Calculated properties

MACE-MPA-0 (machine-learned potential) run on InGaTe2 (space group P4/mmm) finished: bulk modulus K = 44 GPa
GGA-PBEsol run on hexagonal close-packed strontium finished: electronic density of states near the Fermi level (within about 0.2 eV) = 1.369 states/eV per atom, Fermi-surface average of vF = 2.466 10⁵ m/s, direction-averaged Drude plasma frequency = 2.148 eV, ωp (basal plane) = 1.993 eV, Drude ħω_p (c-axis component) = 2.430 eV, bulk resistivity × MFP, directional mean = 30.52 10⁻¹⁶ Ω m²
GGA-PBE run on CdMgS2 (space group P3m1) finished: volume = 24.6 Å³/atom
PW91 run on Ba2AlNbO6 (barium aluminum niobate) (space group P4/mmm) (remark: doubtful: the gap is so narrow that the bands may be inverted) finished: directional harmonic mean hole mass ⟨1/mh*⟩⁻¹ = 1.354 m₀
r2SCAN meta-GGA run on Pd2Lu2Si (space group P4/mbm) finished: ρ = 10.10 g/cm3, average nearest-neighbor distance = 2.733 Å, a = 7.235 Å, lattice parameter c = 3.713 Å, average distance from the Si site to its 14 nearest neighbors = 3.197 Å
rev-vdW-DF2 run on AlIn3B2N6 (space group Cm) finished: volume = 12.2 Å³/atom
GGA-PBEsol run on CdMg3O4 (space group Pm-3m), biaxial ε∥ = -1%, (111) plane finished: calculated minimum direct energy gap = 2.891 eV
r2SCAN meta-GGA run on In3AsSb2 (space group I-4m2) finished: a = 4.539 Å, lattice parameter c = 19.18 Å, ρ = 5.570 g/cm3, average nearest-neighbor distance = 2.757 Å